formula  symmetry  system  theory  remark  result
AsCdP  C2  -  PBEsol  -  ΔEf 0.11 eV atom⁻¹
N3Ti2Zr  I4/mmm  -  r2SCAN  -  length of lattice vector a 3.102 Å; lattice parameter c 13.13 Å; ρ_calc 6.019 g/cc; mean distance to the closest neighbouring atom 2.102 Å; min. Zr–1NN distance 2.193 Å; longest Zr–X distance (X = first-shell neighbor) 2.226 Å
BC2Sc2Ta2  P1  on the lattice of Sc2Mo2BC2  HSE06  -  density of states within about 0.4 eV of the Fermi energy 0.306 states/eV per atom
URuGa5  P4/mmm  +3.6% shear strain between [110] and [001]  v2-sregTM  not the ground state; doubtful: the run may have ended in a false, metastable or unconverged electronic or spin state  total magnetic moment per atom 0.27 μB/atom
Ag2Sc2SeTe3  Pc  -  r2SCAN  -  ΔEf -0.88 eV atom⁻¹
AuTl  Pnma  -  r2SCAN  -  volume per atom 24.0 Å3/atom
Co4PdRu3  P-6m2  -  MACE-MPA-0 (machine-learned potential)  not the ground state  lowest optical phonon frequency at Γ (imaginary shown as negative) 93.10 1/cm
As3CoLa2Rh4  P-4m2  -  MACE-MPA-0 (machine-learned potential)  -  lowest optical phonon frequency at Γ (imaginary shown as negative) 65.02 1/cm
Ge2RuV5  P-4m2  -1.6% uniaxial strain along [100]  r2SCAN+SOC  -  volume per atom 13.1 Å3/atom
FePd6Pt  P4/mmm  -  r2SCAN  -  volume per atom 14.7 Å3/atom
AsTe  C2/c  at 3 GPa  r2SCAN+D3(BJ)  -  volume per atom 27.0 Å3/atom
Lu2RhCuGe4  Amm2  -2% uniaxial strain along [010]  r2SCAN  -  theoretical electronic band gap 0.00 eV